Computed values

RPBE run on Au₄Ge₃P₅ (P1, no. 1), (100) slab, slab: large finished: hydrogen adsorption energy calculated with the RPBE functional = -0.46 eV, chlorine adsorption energy calculated with the RPBE functional = -0.38 eV, RPBE adsorption energy difference E_ads(H) − E_ads(Cl) = -0.08 eV
r²SCAN+rVV10 run on TlNa₇Cl₈ (R3̄m, no. 166) finished: V/N = 22.7 A^3/atom